Relaxed structures from a DFT study of CH3N(CH2)CH2CH2N(CH3)CH3 adsorbed on Al/Co-terminated CoAl(110) precovered with 4.4 AlCl per nm²

They can include metastable forms and reference structures, such as a clean host or a free molecule. Learned potentials proposed many of the starting structures, and made any amorphous part.

A slab (Al36C6Cl4Co32H15N2), relaxed in rev-vdW-DF2 with the first 32 atoms held:
95
Lattice="9.8332 0 0 -3.2777 9.2708 0 0 0 27.5" pbc="T T F"
Al 0 0 6
Co 2.458 0 6
Al 4.917 0 6
Co 7.375 0 6
Co -0.819 2.318 6
Al 1.639 2.318 6
Co 4.097 2.318 6
Al 6.555 2.318 6
Al -1.639 4.635 6
Co 0.819 4.635 6
Al 3.278 4.635 6
Co 5.736 4.635 6
Co -2.458 6.953 6
Al 0 6.953 6
Co 2.458 6.953 6
Al 4.917 6.953 6
Co 0.819 1.159 8.007
Al 3.278 1.159 8.007
Co 5.736 1.159 8.007
Al 8.194 1.159 8.007
Al 0 3.477 8.007
Co 2.458 3.477 8.007
Al 4.917 3.477 8.007
Co 7.375 3.477 8.007
Co -0.819 5.794 8.007
Al 1.639 5.794 8.007
Co 4.097 5.794 8.007
Al 6.555 5.794 8.007
Al -1.639 8.112 8.007
Co 0.819 8.112 8.007
Al 3.278 8.112 8.007
Co 5.736 8.112 8.007
Al -0.006 0.015 10.015
Co 2.458 0 10.024
Co 7.375 0.004 9.993
Al 1.63 2.314 10.015
Co 4.1 2.308 10.016
Co 9 2.324 10.03
Co 0.829 4.631 9.982
Al 3.296 4.623 10.004
Co 5.73 4.625 10.035
Al 8.175 4.633 10.011
Al 4.926 6.942 9.996
Co -2.447 6.961 9.985
Al 0.022 6.958 9.989
Co 2.451 6.955 10.006
Al 1.644 9.26 10.013
Al 6.537 2.34 10.066
Co -0.762 5.834 11.899
Co 4.146 5.751 11.92
Al 3.286 1.14 12.03
Co 5.7 1.089 11.987
Co 2.477 3.44 11.957
Al -0.022 3.545 12.031
Al -1.641 8.106 12.009
Al 3.377 8.057 12.033
Co 5.767 8.125 11.957
Co 0.788 1.178 12.12
Al 8.102 1.2 12.057
Co 7.385 3.564 12.074
Al 1.719 5.714 12.058
Al 6.596 5.834 12.093
Co 0.844 8.059 12.098
Al 4.896 3.398 12.479
Al 1.696 2.488 13.88
C 6.851 4.317 13.924
Al -0.08 6.77 13.863
Al 1.804 9.232 13.898
Al 6.392 9.166 13.894
H 4.444 5.699 14.142
H 7.008 5.364 14.25
N 5.491 3.885 14.408
H 7.638 3.776 14.474
H 6.3 2.027 14.967
C 4.66 4.994 14.979
H 3.693 4.548 15.255
C 5.633 2.788 15.391
H 4.646 2.35 15.598
H 6.192 6.295 15.791
Cl -0.515 6.383 15.901
Cl 2.173 8.763 15.942
Cl 1.729 2.741 15.987
Cl 6.086 9.252 15.984
C 5.242 5.836 16.11
H 4.53 6.686 16.242
H 6.057 3.179 16.33
H 3.73 3.98 17.389
N 5.491 5.154 17.377
H 7.185 6.331 17.802
C 4.256 4.712 18.014
H 3.561 5.559 18.212
C 6.242 6.027 18.276
H 5.674 6.946 18.542
H 4.494 4.228 18.971
H 6.474 5.483 19.202

A slab (Al36C6Cl4Co32H15N2), relaxed in rev-vdW-DF2 with the first 32 atoms held:
95
Lattice="9.8332 0 0 -3.2777 9.2708 0 0 0 27.5" pbc="T T F"
Al 0 0 6
Co 2.458 0 6
Al 4.917 0 6
Co 7.375 0 6
Co -0.819 2.318 6
Al 1.639 2.318 6
Co 4.097 2.318 6
Al 6.555 2.318 6
Al -1.639 4.635 6
Co 0.819 4.635 6
Al 3.278 4.635 6
Co 5.736 4.635 6
Co -2.458 6.953 6
Al 0 6.953 6
Co 2.458 6.953 6
Al 4.917 6.953 6
Co 0.819 1.159 8.007
Al 3.278 1.159 8.007
Co 5.736 1.159 8.007
Al 8.194 1.159 8.007
Al 0 3.477 8.007
Co 2.458 3.477 8.007
Al 4.917 3.477 8.007
Co 7.375 3.477 8.007
Co -0.819 5.794 8.007
Al 1.639 5.794 8.007
Co 4.097 5.794 8.007
Al 6.555 5.794 8.007
Al -1.639 8.112 8.007
Co 0.819 8.112 8.007
Al 3.278 8.112 8.007
Co 5.736 8.112 8.007
Co 2.459 0.005 10.004
Al 4.935 0.006 10.03
Co 7.383 0.004 10.02
Al 9.823 0.007 10.014
Al 1.639 2.325 10.014
Co 4.082 2.318 9.992
Al 6.571 2.305 9.992
Co 9.007 2.307 10.032
Co 0.834 4.624 10.018
Al 3.275 4.635 10.023
Co 5.727 4.643 10
Al 8.197 4.618 10.021
Co 2.475 6.945 10.022
Al 4.91 6.95 10.01
Co -2.46 6.956 9.995
Al -0.004 6.961 9.998
Al 4.889 3.477 11.948
Al 3.39 1.091 12.04
Co 0.84 1.196 11.958
Co 5.865 1.288 12.021
Co 7.337 3.376 12.002
Al 6.653 5.741 12.011
Co -0.786 5.835 11.963
Al 1.644 5.792 12.003
Co 0.789 8.065 11.984
Co 5.707 8.076 11.954
Co 2.464 3.441 12.135
Al -0.057 3.509 12.074
Co 4.134 5.793 12.133
Al -1.709 8.164 12.085
Al 3.227 8.173 12.067
Al 8.324 1.052 12.543
H 6.978 3.404 13.648
C 6.514 2.304 13.674
Al 1.64 2.029 13.901
Al -0.028 6.939 13.874
Al 5.199 7.029 13.897
Al 3.255 4.652 13.96
N 7.557 1.536 14.447
H 5.667 2.535 14.353
H 3.24 8.985 14.499
H -0.996 3.204 14.747
C 6.972 0.408 15.231
C 8.342 2.422 15.347
H 5.018 1.211 15.734
H 4.536 9.169 15.72
Cl 1.946 1.354 15.895
H 9.1 1.825 15.869
Cl 5.955 6.908 15.881
Cl 0.028 6.851 15.985
H 7.679 2.894 16.089
Cl 3.129 4.741 16.072
C 5.86 0.708 16.237
H 2.182 8.981 16.546
N 6.252 1.506 17.392
H 4.414 2.529 17.475
H 8.099 0.524 17.741
C 5.073 1.946 18.132
C 7.171 0.788 18.267
H 4.489 1.092 18.542
H 3.446 9.12 18.663
H 5.385 2.585 18.97
H 7.439 1.43 19.117

A slab (Al36C6Cl4Co32H15N2), relaxed in rev-vdW-DF2 with the first 32 atoms held:
95
Lattice="9.8332 0 0 -3.2777 9.2708 0 0 0 27.5" pbc="T T F"
Al 0 0 6
Co 2.458 0 6
Al 4.917 0 6
Co 7.375 0 6
Co -0.819 2.318 6
Al 1.639 2.318 6
Co 4.097 2.318 6
Al 6.555 2.318 6
Al -1.639 4.635 6
Co 0.819 4.635 6
Al 3.278 4.635 6
Co 5.736 4.635 6
Co -2.458 6.953 6
Al 0 6.953 6
Co 2.458 6.953 6
Al 4.917 6.953 6
Co 0.819 1.159 8.007
Al 3.278 1.159 8.007
Co 5.736 1.159 8.007
Al 8.194 1.159 8.007
Al 0 3.477 8.007
Co 2.458 3.477 8.007
Al 4.917 3.477 8.007
Co 7.375 3.477 8.007
Co -0.819 5.794 8.007
Al 1.639 5.794 8.007
Co 4.097 5.794 8.007
Al 6.555 5.794 8.007
Al -1.639 8.112 8.007
Co 0.819 8.112 8.007
Al 3.278 8.112 8.007
Co 5.736 8.112 8.007
Al -0.006 0.015 10.016
Co 2.458 0 10.024
Co 7.375 0.004 9.994
Al 1.63 2.314 10.016
Co 4.1 2.308 10.016
Co 9 2.324 10.03
Co 0.829 4.631 9.982
Al 3.296 4.623 10.004
Co 5.73 4.624 10.035
Al 8.175 4.633 10.011
Al 4.926 6.942 9.996
Co -2.447 6.961 9.985
Al 0.022 6.958 9.989
Co 2.451 6.955 10.005
Al 1.644 9.259 10.014
Al 6.537 2.34 10.066
Co -0.762 5.834 11.9
Co 4.146 5.75 11.92
Al 3.287 1.14 12.031
Co 5.7 1.089 11.987
Co 2.478 3.44 11.957
Al -0.022 3.545 12.031
Al -1.641 8.106 12.009
Al 3.377 8.056 12.033
Co 5.767 8.124 11.957
Co 0.789 1.177 12.121
Al 8.102 1.199 12.058
Co 7.385 3.563 12.075
Al 1.72 5.714 12.059
Al 6.596 5.833 12.093
Co 0.844 8.058 12.098
Al 4.896 3.4 12.482
Al 1.695 2.489 13.881
C 6.854 4.312 13.927
Al -0.08 6.769 13.863
Al 1.805 9.23 13.898
Al 6.394 9.164 13.894
H 7.01 5.361 14.25
H 4.455 5.701 14.158
N 5.495 3.881 14.411
H 7.642 3.773 14.478
H 6.302 2.02 14.962
C 4.668 4.99 14.99
H 3.7 4.547 15.263
C 5.635 2.781 15.39
H 4.647 2.343 15.596
H 6.209 6.276 15.811
Cl -0.509 6.379 15.902
Cl 2.18 8.757 15.94
Cl 1.724 2.746 15.987
Cl 6.099 9.238 15.986
C 5.256 5.821 16.127
H 6.06 3.167 16.33
H 4.549 6.675 16.265
H 3.728 3.972 17.394
N 5.5 5.129 17.389
H 7.207 6.283 17.82
C 4.262 4.693 18.024
H 3.575 5.545 18.231
C 6.262 5.986 18.293
H 5.704 6.91 18.567
H 4.497 4.199 18.977
H 6.489 5.433 19.215

A slab (Al36C6Cl4Co32H15N2), relaxed in rev-vdW-DF2 with the first 32 atoms held:
95
Lattice="9.8332 0 0 -3.2777 9.2708 0 0 0 27.5" pbc="T T F"
Al 0 0 6
Co 2.458 0 6
Al 4.917 0 6
Co 7.375 0 6
Co -0.819 2.318 6
Al 1.639 2.318 6
Co 4.097 2.318 6
Al 6.555 2.318 6
Al -1.639 4.635 6
Co 0.819 4.635 6
Al 3.278 4.635 6
Co 5.736 4.635 6
Co -2.458 6.953 6
Al 0 6.953 6
Co 2.458 6.953 6
Al 4.917 6.953 6
Co 0.819 1.159 8.007
Al 3.278 1.159 8.007
Co 5.736 1.159 8.007
Al 8.194 1.159 8.007
Al 0 3.477 8.007
Co 2.458 3.477 8.007
Al 4.917 3.477 8.007
Co 7.375 3.477 8.007
Co -0.819 5.794 8.007
Al 1.639 5.794 8.007
Co 4.097 5.794 8.007
Al 6.555 5.794 8.007
Al -1.639 8.112 8.007
Co 0.819 8.112 8.007
Al 3.278 8.112 8.007
Co 5.736 8.112 8.007
Al 4.904 0.009 10.037
Co 7.354 0.01 10.011
Al 9.829 0.006 10.018
Co -0.813 2.318 10.02
Al 1.621 2.334 10.024
Co 4.11 2.309 10.001
Al 6.555 2.309 10.015
Al -1.62 4.621 10.007
Co 0.81 4.636 10.022
Al 3.27 4.643 10
Co 5.751 4.633 9.99
Co -2.451 6.942 9.995
Al 4.92 6.944 9.993
Al 0.003 6.957 10.022
Co 2.439 6.974 10.015
Co -0.818 9.267 10.007
Co 2.445 3.503 11.928
Co 5.702 8.056 11.944
Co 0.83 1.201 12.031
Al 3.225 1.199 12.013
Co 7.395 3.432 11.954
Al 4.86 3.56 12.006
Co -0.776 5.779 11.967
Co 4.123 5.834 11.966
Al -1.727 8.141 12.031
Al 3.269 8.121 12.004
Al 8.231 1.113 12.063
Co 5.711 1.201 12.142
Al 6.635 5.734 12.084
Al 1.695 5.785 12.074
Co 0.774 8.126 12.142
Al -0.042 3.472 12.552
Al 6.53 2.642 13.896
Al -0.225 6.816 13.902
Al 4.928 6.95 13.851
Al 4.91 0.014 13.972
C 0.874 1.409 14.031
H 2.481 3.482 14.077
H 0.139 0.727 14.478
H 1.844 1.133 14.478
N 0.526 2.819 14.471
C 1.74 3.561 14.912
H 1.476 4.628 14.996
H 8.51 2.155 15.203
C -0.483 2.781 15.547
Cl 6.061 3.46 15.808
H -0.837 3.791 15.783
Cl 4.943 7.268 15.943
Cl -0.717 6.658 15.957
Cl 4.937 0.045 16.09
C 2.383 3.082 16.216
H 3.478 3.251 16.155
H 2.251 1.992 16.315
H -0.086 2.309 16.457
H 2.175 5.691 16.686
N 1.804 3.73 17.393
C 2.335 5.075 17.582
H 3.426 5.069 17.8
H 1.81 5.565 18.414
H 1.554 1.931 18.461
C 2.011 2.925 18.59
H 3.088 2.781 18.83
H 1.532 3.416 19.449

A slab (Al36C6Cl4Co32H15N2), relaxed in rev-vdW-DF2 with the first 32 atoms held:
95
Lattice="9.8332 0 0 -3.2777 9.2708 0 0 0 27.5" pbc="T T F"
Al 0 0 6
Co 2.458 0 6
Al 4.917 0 6
Co 7.375 0 6
Co -0.819 2.318 6
Al 1.639 2.318 6
Co 4.097 2.318 6
Al 6.555 2.318 6
Al -1.639 4.635 6
Co 0.819 4.635 6
Al 3.278 4.635 6
Co 5.736 4.635 6
Co -2.458 6.953 6
Al 0 6.953 6
Co 2.458 6.953 6
Al 4.917 6.953 6
Co 0.819 1.159 8.007
Al 3.278 1.159 8.007
Co 5.736 1.159 8.007
Al 8.194 1.159 8.007
Al 0 3.477 8.007
Co 2.458 3.477 8.007
Al 4.917 3.477 8.007
Co 7.375 3.477 8.007
Co -0.819 5.794 8.007
Al 1.639 5.794 8.007
Co 4.097 5.794 8.007
Al 6.555 5.794 8.007
Al -1.639 8.112 8.007
Co 0.819 8.112 8.007
Al 3.278 8.112 8.007
Co 5.736 8.112 8.007
Co 2.47 0.002 9.99
Al 4.915 0.01 10.016
Co 7.369 0.002 10.007
Al 9.824 0.01 9.992
Al 1.65 2.317 10.036
Al 6.548 2.323 10.047
Co 9.007 2.323 10.002
Al -1.637 4.64 10.024
Co 0.812 4.637 10.005
Al 3.293 4.624 9.995
Co 5.739 4.621 10.03
Co -2.451 6.933 10
Al 4.914 6.931 10.024
Al -0.007 6.951 9.998
Co 2.45 6.968 9.983
Co 4.111 2.326 10.051
Al -1.655 8.121 11.94
Co 0.769 1.097 11.992
Co 5.706 1.102 12.027
Al 0.085 3.401 12.029
Co 2.541 3.549 12.015
Co 7.426 3.53 12.005
Co 4.011 5.636 12.02
Al 1.622 5.834 11.951
Al 3.38 8.025 12.023
Co 0.801 8.117 12.034
Co 5.769 8.152 11.957
Al 3.207 1.193 12.081
Al 8.137 1.202 12.099
Co -0.787 5.798 12.127
Al 6.488 5.836 12.067
Al 5.074 3.411 12.509
H 2.417 3.867 13.667
C 3.298 4.669 13.672
Al -1.574 4.46 13.906
Al 1.813 9.183 13.87
Al 6.546 9.185 13.944
Al -0.111 7.094 13.972
N 4.4 3.977 14.45
H 2.828 5.407 14.353
H 5.48 5.791 14.574
H 3.166 2.313 14.797
C 5.115 4.999 15.244
C 3.839 2.961 15.383
Cl -1.661 8.064 15.403
Cl 8.573 0.45 15.645
H 4.912 1.082 15.641
Cl 1.615 7.502 15.591
H 5.934 2.507 15.823
H 5.948 4.554 15.8
Cl -1.152 4.316 16.012
H 4.416 5.463 15.964
C 4.929 2.144 16.084
H 3.225 3.488 16.137
H 2.687 1.87 17.489
N 4.793 2.09 17.508
H 3.583 0.337 17.695
H 6.868 2.119 17.846
H 6.147 0.483 17.928
C 3.575 1.418 17.951
C 5.981 1.555 18.165
H 3.48 1.517 19.041
H 5.868 1.655 19.253

A slab (Al36Cl4Co32), relaxed in rev-vdW-DF2 with the first 32 atoms held:
72
Lattice="9.8332 0 0 -3.2777 9.2708 0 0 0 27.5" pbc="T T F"
Al 0 0 6
Co 2.458 0 6
Al 4.917 0 6
Co 7.375 0 6
Co -0.819 2.318 6
Al 1.639 2.318 6
Co 4.097 2.318 6
Al 6.555 2.318 6
Al -1.639 4.635 6
Co 0.819 4.635 6
Al 3.278 4.635 6
Co 5.736 4.635 6
Co -2.458 6.953 6
Al 0 6.953 6
Co 2.458 6.953 6
Al 4.917 6.953 6
Co 0.819 1.159 8.007
Al 3.278 1.159 8.007
Co 5.736 1.159 8.007
Al 8.194 1.159 8.007
Al 0 3.477 8.007
Co 2.458 3.477 8.007
Al 4.917 3.477 8.007
Co 7.375 3.477 8.007
Co -0.819 5.794 8.007
Al 1.639 5.794 8.007
Co 4.097 5.794 8.007
Al 6.555 5.794 8.007
Al -1.639 8.112 8.007
Co 0.819 8.112 8.007
Al 3.278 8.112 8.007
Co 5.736 8.112 8.007
Co 2.454 0.008 9.998
Al 4.92 0.005 10.012
Al 9.824 0.006 10.005
Co -0.805 2.316 9.998
Al 1.649 2.33 10.019
Co 4.081 2.33 10.016
Al 6.567 2.309 9.999
Co 0.836 4.628 10.014
Co 5.719 4.647 10.016
Al 8.191 4.63 10.012
Co 2.471 6.94 10.014
Al 4.908 6.94 10.019
Al -0.01 6.96 10.002
Co 7.366 6.955 9.998
Co 4.103 9.258 9.998
Al 3.287 4.629 10.054
Co 0.829 1.207 11.944
Co 5.774 1.172 11.929
Co 7.375 3.437 11.929
Co 5.694 8.087 11.944
Co -0.8 5.837 11.967
Al 1.645 5.79 12.014
Co 0.785 8.08 11.967
Al 3.339 1.095 12.086
Al 4.974 3.436 12.07
Al -0.059 3.53 12.089
Al 6.636 5.758 12.086
Al -1.72 8.169 12.08
Al 3.207 8.15 12.089
Al 8.223 1.138 12.179
Co 2.462 3.443 12.153
Co 4.13 5.802 12.153
Al 1.487 2.093 13.931
Al -0.016 6.964 13.869
Al 5.077 7.173 13.931
Al 3.314 4.61 13.991
Cl 1.22 1.685 15.968
Cl 0.06 6.908 15.963
Cl 5.367 7.563 15.969
Cl 3.4 4.549 16.084
